Simulation summary

| Crystal | Space group | Functional | Average volume per atom [Å³/atom] |
|---|---|---|---|
| Ga2ZrO5 | Cmcm | DFT (r2SCAN) | 12.1 |
| K3LiMgNiAs2S2 | P222_1 | DFT (r2SCAN) | 24.6 |
| Na8Ta2WSe12 | Cc | r2SCAN+rVV10 | 26.9 |
| Rb3Y3Se4S2 | Cmcm | DFT (r2SCAN) | 29.5 |
| Mg10Zn10W6ON24Te | P3 | DFT (r2SCAN) | 12.9 |
| W5As | P4/nmm | DFT (r2SCAN) | 16.7 |
| Co2Zr9S6 | P-62m | DFT (r2SCAN) | 21.5 |
| Ge5As2Te8 | P-3m1 | r2SCAN+rVV10 | 26.8 |
| Ce2ZrO6 | C2/c | DFT (r2SCAN) | 12.7 |
| Mg3Co | P6_3cm | DFT (r2SCAN) | 19.1 |
| Ba4Sr5Mn8TiO27 | R3m | DFT (r2SCAN) | 12.9 |
| TlLa4AlTiTa4O20 | P21 | DFT (r2SCAN) | 13.2 |
| Li2GaBS4 | Pc | hybrid DFT (HSE06) | 17.4 |
| Pb3VO4(PO4) | R3m | r2SCAN+rVV10 | 13.9 |
| BAs3N | P1 | DFT (r2SCAN) | 22.8 |
| Be2SiS2Cl4 | Ibam | DFT (r2SCAN) | 24.9 |